| Compound | Case | Theory | Result |
|---|---|---|---|
| gaseous SiMe(SiH3)⁻ | doublet, anion of: methyl(silyl)silicon | ωB97X-D3(BJ) | q_Hirshfeld(central Si) -0.38 e; Hirshfeld charge of the methyl ligand -0.26 e; silyl Hirshfeld charge -0.36 e; Hirshfeld spin population on the central Si atom 0.76; Hirshfeld spin population on CH₃ 0.08; Hirshfeld spin population of the silyl group 0.16 |
| gaseous Si(NSi2H6) | name: (disilylamido)silicon | ωB97X-D3(BJ) | q_Hirshfeld(central Si) 0.15 e; Hirshfeld charge on the disilylamido ligand -0.15 e; Hirshfeld spin population on the central Si atom 0.82; Hirshfeld spin population on the disilylamido ligand 0.18 |
| gaseous Si(SiH3)F3 | name: trifluoro(silyl)silane | ωB97X-D3(BJ) | q_Hirshfeld(central Si) 0.49 e; silyl Hirshfeld charge 0.07 e; Hirshfeld charge per F atom -0.19 e |
| gaseous Si(SiH3)⁺ | singlet, cation of: (silyl)silicon | ωB97X-D3(BJ) | q_Hirshfeld(central Si) 0.75 e; silyl Hirshfeld charge 0.25 e |